Calculated properties

H-saturated Si(100)-2×1 (two H per dimer, one on each Si), band of the bend of SiH bonded to three Si (4 modes per cell) at the reacting site before the step Si-H* + SiMe3Cl → Si-SiMe3* + HCl, computational cell 1.2 nm² in area by DFT (PBEsol) => intensity-weighted ⟨ν̃_harm⟩ 583 1/cm
ZnTe [F-43m], N on Te's site next to interstitial H, charge 0, C3v symmetry, local vibrational mode: the 4th highest of 5 by DFT (r2SCAN) => harmonic frequency 375 1/cm, harmonic vibrational frequency of the deuterated defect (H → D) 365 1/cm, harmonic wavenumber after ¹⁴N → ¹⁵N isotopic substitution at the defect N atom 365 1/cm
CuAu-I ordered In0.5Ga0.5As [P-4m2, no. 115], oxygen replacing arsenic, In and Ga in alternate (001) planes (the real alloy is mostly random), charge +1, Cs symmetry, local vibrational mode: the 2nd highest of 2 by PBEsol at r²SCAN's lattice => harmonic mode frequency ω (64-site supercell, Brillouin zone sampled at one point) 383 1/cm
fluorinated α-Al2O3(0001), with 15.3 bridging F per nm², band of the antisymmetric Al-F stretch of F bonded to two Al (mixed with the motion of the slab's own bonds; skeletal bend at Al bonded to three F and three O; the lower in wavenumber of 2 such; 8 modes per cell), computational cell 1.4 nm² in area by r²SCAN+rVV10 (remark: such values missed their lab check in r2SCAN+rVV10; less sure, as it couples to atoms that were held) => intensity-weighted ⟨ν̃_harm⟩ 504 1/cm
(2×1)-reconstructed Ge(100) surface with each dimer capped by one OH and one H and all OH on the same side of the row, band of the bend of GeH bonded to three Ge (8 modes per cell), computational cell 1.3 nm² in area by rev-vdW-DF2 => intensity-weighted ⟨ν̃_harm⟩ 510 1/cm
gaseous CHFI⁺, singlet, cation of: fluoroiodomethyl radical by ωB97X-D3(BJ) => harmonic frequency 1 of 6 (lowest to highest) 350 1/cm, harmonic frequency 2 of 6 (lowest to highest) 736 1/cm, harmonic frequency 3 of 6 (lowest to highest) 899 1/cm, harmonic frequency 4 of 6 (lowest to highest) 1332 1/cm, harmonic frequency 5 of 6 (lowest to highest) 1444 1/cm, harmonic frequency 6 of 6 (lowest to highest) 3157 1/cm
ordered Hf0.5Zr0.5O2 [Pc, no. 7], pair made of tantalum replacing hafnium and the hydrogen interstitial, polar orthorhombic phase, Hf and Zr in alternate (001) planes, charge -2, C1 symmetry, local vibrational mode: the 3rd highest of 3 by HSE06 at r²SCAN's lattice => harmonic frequency 856 1/cm
clean Ru(0001) surface, band of the symmetric N-C stretch of CH3 bonded to N (mixed with the rock of CH3 bonded to N; 4 modes per cell) at the reacting site after the step Hf(NMe2)4 → Hf(NMe2)3* + NMe2*, computational cell 1.0 nm² in area by r²SCAN+rVV10 (remark: such values missed their lab check in r2SCAN+rVV10; the product may have lower forms) => intensity-weighted ⟨ν̃_harm⟩ 957 1/cm, harmonic band position after H → D exchange 831 1/cm
bare AlN(10-10), band of the antisymmetric C-H stretch of CH3 bonded to Si (the higher in wavenumber of 2 such; 2 modes per cell) at the reacting site after the step SiMe3(NMe2) → SiMe3* + NMe2*, computational cell 0.9 nm² in area by DFT (PBEsol) (remark: the product may have lower forms) => intensity-weighted ⟨ν̃_harm⟩ 3062 1/cm
β-Si3N4(0001) functionalized with NH2 at 6.0/nm² and NH at 6.0/nm², band of the Si-N stretch of NH2 bonded to Si (mixed with the motion of the slab's own bonds; one mode per cell) at the reacting site before the step N-H* + SiMe3Cl → N-SiMe2Cl* + CH4, computational cell 1.5 nm² in area by rev-vdW-DF2 (remark: such values missed their lab check in r2SCAN+rVV10) => harmonic vibrational frequency 813 1/cm
gaseous SOBr2⁻, doublet, anion of: thionyl bromide by ωB97X-D3(BJ) => harmonic frequency 1 of 6 (lowest to highest) 98 1/cm, harmonic frequency 2 of 6 (lowest to highest) 100 1/cm, harmonic frequency 3 of 6 (lowest to highest) 148 1/cm, harmonic frequency 4 of 6 (lowest to highest) 153 1/cm, harmonic frequency 5 of 6 (lowest to highest) 337 1/cm, harmonic frequency 6 of 6 (lowest to highest) 1212 1/cm
SiO2(101) (α-cristobalite, 4.9 single silanols/nm²), band of the symmetric C-H stretch of CH3 bonded to Si (one mode per cell) at the reacting site after the step O-H* + SiMe2(NMe2)2 → O-SiMe(NMe2)2* + CH4, computational cell 1.6 nm² in area by DFT (PBEsol) (remark: such values missed their lab check in r2SCAN+rVV10; the product may have lower forms) => harmonic vibrational frequency 2946 1/cm
4H-silicon carbide, pair made of arsenic replacing silicon and the hydrogen interstitial, 4H polytype, charge 0, Cs symmetry, local vibrational mode: the 3rd highest of 3 by RPBE at r²SCAN's lattice => harmonic frequency 1414 1/cm
m-hafnia, pair made of scandium replacing hafnium and the hydrogen interstitial, charge 0, C1 symmetry, local vibrational mode: the highest of 3, mainly a stretch of O-H by HSE06 at r²SCAN's lattice (remark: rough, as the stretch pulls hard on its neighbours) => harmonic frequency 3425 1/cm
InGaZnO4 [P2/m], N on O's site next to Zn on Ga's site, Ga and Zn ordered in rows, charge +3, C1 symmetry, local vibrational mode: the 3rd highest of 3, mostly of atoms other than the defect's N by HSE06 at r²SCAN's lattice (remark: its lab check passed, but had no case like this; may lie within the host's longitudinal optical band) => harmonic frequency 760 1/cm
GaAs (gallium arsenide), pair made of carbon replacing arsenic and the hydrogen interstitial, charge 0, C3v symmetry, local vibrational mode: the 2nd highest of 4, a bend or wag of H across its bond to C, 2-fold degenerate by DFT (r2SCAN) => harmonic frequency 769 1/cm, harmonic mode frequency ω (64-site supercell, Brillouin zone sampled at one point) 792 1/cm, harmonic vibrational wavenumber after ¹²C → ¹³C isotopic substitution of the defect's C 763 1/cm
diamond (carbon), nitrogen interstitial, charge +1, C2 but nearly C2v symmetry, local vibrational mode: the 3rd highest of 3 by RPBE at r²SCAN's lattice => harmonic frequency 1408 1/cm
GaN (gallium nitride), pair made of germanium replacing gallium and a nitrogen interstitial, charge 0, Cs symmetry, local vibrational mode: the 2nd highest of 5, mostly of atoms other than the defect's N by HSE06 at r²SCAN's lattice => harmonic frequency 941 1/cm
Si0.5Ge0.5(100)-(2×1), with one H on each dimer atom, band of the antisymmetric C-H stretch of CH3 bonded to N (the higher in wavenumber of 2 such; 3 modes per cell) at the reacting site after the step Si-H* + Hf(NMe2)4 → Si-Hf(NMe2)3* + HNMe2, 1.2 nm² cell by rev-vdW-DF2 (remark: one random arrangement of the alloy; the product may have lower forms) => intensity-weighted ⟨ν̃_harm⟩ 3001 1/cm
gaseous SbO2Br⁻, doublet, anion of: bromodioxoantimony by ωB97X-D3(BJ) => harmonic frequency 1 of 6 (lowest to highest) 137 1/cm, harmonic frequency 2 of 6 (lowest to highest) 154 1/cm, harmonic frequency 3 of 6 (lowest to highest) 214 1/cm, harmonic frequency 4 of 6 (lowest to highest) 237 1/cm, harmonic frequency 5 of 6 (lowest to highest) 732 1/cm, harmonic frequency 6 of 6 (lowest to highest) 772 1/cm
gaseous W(NO), name: nitrosyltungsten by ωB97X-D3(BJ) (remark: a ground state's spin is unsure) => harmonic frequency 1 of 4 (lowest to highest) 374 1/cm, harmonic frequency 2 of 4 (lowest to highest) 376 1/cm, harmonic frequency 3 of 4 (lowest to highest) 559 1/cm, harmonic frequency 4 of 4 (lowest to highest) 1714 1/cm
hydroxylated (0001) surface of hexagonal La2O3 with 10.0 OH groups per square nanometer, band of the O-H stretch of hydrogen-bonded OH bonded to two La (one mode per cell), computational cell 1.2 nm² in area by rev-vdW-DF2 (remark: such values missed their lab check in r2SCAN+rVV10; one of several forms of this termination) => harmonic vibrational frequency 3531 1/cm